When Fr2Li3IBr4 in Cm is calculated with DFT (PBEsol), the highest zone-centre vibration of the computed cell is 335.2 cm⁻¹ and the energy of mixing from Fr2Li3I5 and Fr2Li3Br5 in the C2/m structure is 1.952 meV/atom. We ran MACE-MPA-0 (machine-learned potential) on LuSSi in P4/nmm and found that its highest zone-centre vibration of the computed cell is 296.9 cm⁻¹. When Au2BeS4Si in I-4 is calculated with PET-OMat-S (machine-learned potential), the highest zone-centre vibration of the computed cell is 490.8 cm⁻¹. We ran DFT (PBEsol) on vacancy-ordered double perovskite cesium hexachlorotellurate and found that its highest zone-centre vibration of the computed cell is 279.4 cm⁻¹, its Poisson's ratio (Hill average) is 0.265, its longitudinal speed of sound in a polycrystal is 2.332 km/s, its transverse speed of sound in a polycrystal is 1.319 km/s and its elastic Debye temperature is 138.3 K. When CsHIRb3Te in Imm2 is calculated with r2SCAN meta-GGA, the highest zone-centre vibration of the computed cell is 712.2 cm⁻¹ and the energy of mixing from Cs4TeHI and Rb4TeHI in the I4mm structure is 20.08 meV/atom. When SSeZn2 in Cm is calculated with PET-OMat-S (machine-learned potential), the highest zone-centre vibration of the computed cell is 288.8 cm⁻¹. When MgO2Zn in P3m1 ((1+1) SL) is calculated with DFT (PBEsol), the highest zone-centre vibration of the computed cell is 535.4 cm⁻¹. We ran DFT (PBEsol) on NaLiO2 in P-6m2 and found that its highest zone-centre vibration of the computed cell is 739.2 cm⁻¹. We ran MACE-MPA-0 (machine-learned potential) on MoNi5 in P-1 and found that its highest zone-centre vibration of the computed cell is 234.5 cm⁻¹. When SiN (silicon mononitride) in Pnnm is calculated with r²SCAN+D3(BJ), the highest zone-centre vibration of the computed cell is 1021 cm⁻¹. We ran SevenNet-l3i5 (machine-learned potential) on AlSe4W in Cmmm and found that its highest zone-centre vibration of the computed cell is 340.1 cm⁻¹. When Br3H3S3TiZr2 in Cm is calculated with HSE06+D3, the highest zone-centre vibration of the computed cell is 1367 cm⁻¹ and the energy of mixing from ZrSHBr and TiSHBr in the R3m structure is 13.60 meV/atom. We ran PET-OMat-S (machine-learned potential) on Sn2SiGe5 in Cm and found that its highest zone-centre vibration of the computed cell is 355.2 cm⁻¹ and its energy of mixing from SnSi3 and SnGe3 in the Cm structure is 2.236 meV/atom. We ran r2SCAN meta-GGA on CdCs2Se2 in Ibam and found that its highest zone-centre vibration of the computed cell is 186.0 cm⁻¹. When MnTe4Zn3 in P-42m (-0.8% (110) biaxial strain) is calculated with PET-OMat-S+D3(BJ) (machine-learned potential), the highest zone-centre vibration of the computed cell is 216.6 cm⁻¹, the energy relative to the unstrained cell is 0.816 meV/atom and the mean in-plane stress, positive in tension is -0.594 GPa. We ran HSE06+D3(BJ) on In2STe in P1 and found that its highest zone-centre vibration of the computed cell is 271.8 cm⁻¹.